DFT results

[DFT-HSE06] Sr2Si3O8 [C2/m]: theoretical energy band gap = 5.6 eV